DFT results

r2SCAN+rVV10 predicts that the reaction WCl4* + H2 → WHCl3* + HCl on amorphous SiO₂ with 4.1 OH/nm², functionalized by O-H* + WCl₅ → O-WCl₄* + HCl (1.45 nm² cell) (remark: one patch of a glass that a learned potential made; the precursor's own reaction is doubtful; the slab has a lower form) has a length of the new W-H bond in the product of 1.71 Å.
transition-state theory on rev-vdW-DF2//r2SCAN+rVV10 predicts that the reaction O-H* + Hf(OiPr)4 → O-Hf(OiPr)3* + iPrOH (Hf(OiPr)4 = tetraisopropoxohafnium) on amorphous HfO2 with 6.7 OH per nm² (2.39 nm² cell, gas at 10 Pa) (remark: not checked against measurements; one patch of a glass that a learned potential made) has a Arrhenius activation energy of desorption of the gaseous product (250 °C) of 0.62 eV and a log10 of the rate constant of desorption of the gaseous product in s⁻¹ (250 °C) of 11.4.
transition-state theory on r2SCAN+rVV10 gives the reaction [C4H9S]* + WF6 → F* + [C4H9S]WF5* at a full inhibitor layer of butanethiol (bound by BuSH → C4H9S* + ½ H2; 6.1 per nm²), less one molecule per cell, on bare (110) face of tungsten (1.48 nm² cell, gas at 10 Pa) (remark: not checked against measurements; from a constrained structure, not a true saddle; the product can fall back, so it assumes a further step that takes 1 s; the reference layer relaxed to a lower form; with estimated vibrations) a log10 of the net rate per site in s⁻¹, ignoring competing reactions (250 °C) of 0.3, a log10 of the net rate per site in s⁻¹, ignoring competing reactions (400 °C) of 0.4 and a log10 of the net rate per site in s⁻¹, ignoring competing reactions (550 °C) of -1.4.
r2SCAN+rVV10 gives the reaction RuCpEt(CO)2 → Ru(C5H5)(CO)2* + Et* (RuCpEt(CO)2 = dicarbonyl(cyclopentadienyl)(ethyl)ruthenium) at a full inhibitor layer of acetylacetone (enol) (bound by Hacac → C5H7O2* + ½ H2; 3.4 per nm²), less one molecule per cell, on clean (100)-oriented TiN surface (1.78 nm² cell) (remark: its electronic state is in doubt) a Bader charge of the reacting Ru atom at the transition state of 0.76 e and a Bader charge of the reacting C atom at the transition state of -0.33 e.